First-principles data

## organosilicate glass (SiCOH) with two methyl groups to three Si (modelled as Si27C18O45H54), reaction Si-CH3 + CH3OH → Si-OCH3 + CH4 of one molecule with one Si-CH3 bond, at one 1.83 Å bond picked as typical, with the attacked Si bonded to 3 O and 1 C, and the leaving C to 3 H and 1 Si at angles of 109°, 111° and 112° to the bond
r2SCAN on r2SCAN+rVV10 geometries results
remark: barely checked against measurements; the glass is a bond-switching model; probably about 0.2 eV too low, to judge by coupled cluster on molecules
saddle-point energy (isolated molecule + pristine glass taken as zero): 2.05 eV
energy barrier relative to the most stable pre-reaction complex at the bond: 2.20 eV

## methylated amorphous SiO2 (a model of SiOCH), with 2.8 Si-CH3 and 1.4 OH per nm², reaction C4H7O2* + H* → nPrCOOH at a full inhibitor layer of butanoic acid (bound by nPrCOOH + OH* → C4H7O2* + H2O; 0.7 per nm²), 1.45 nm² cell
r2SCAN+rVV10 results
remark: one patch of a glass that a learned potential made; the saddle may be that of another motion; the slab may have a lower form
d_TS(H–O) of the bond formed in the reaction: 4.44 Å
d_TS(O–Si) of the bond formed in the reaction: 3.84 Å
d_TS(O–H) of the bond cleaved in the reaction: 0.97 Å
d_TS(O–Si) of the bond cleaved in the reaction: 1.94 Å
lower bound on the imaginary frequency of the transition state: 110 cm⁻¹
ΔE_ZPE‡: -0.01 eV

## Al8Mo3 intermetallic in No. 12
PBEsol + Boltzmann transport results
remark: the same calculation in r2SCAN missed its lab check; it has a gap in HSE06, so may be no metal
effective electron mean free path at 295 K, ρλ divided by phonon-limited ρ, along a (xx): 17.3 nm
electron MFP at 295 K from the ρλ product and phonon-limited resistivity (ρλ/ρ), yy, along b: 16.7 nm
λ_zz at 295 K from ρλ/ρ_ph: 18.2 nm
current-weighted mean free path λ_xx at 295 K (along a): 25.1 nm
current-weighted electron mean free path at 295 K, yy, along b: 25.9 nm
electron MFP weighted by current contribution, zz component, T = 295 K: 26.3 nm

## NiGe in Pnma, slip by [010] on (101), between atomic planes 1.47 Å apart, axes b < a < c
DFT (r2SCAN) results
remark: not checked against measurements
γ_usf with in-plane atomic positions held fixed and relaxation along the plane normal: 1259 mJ/m²
fractional slip displacement at the energy maximum, relaxed only along the plane normal: 0.5
ideal shear strength (atoms relaxed only normal to the slip plane): 10.96 GPa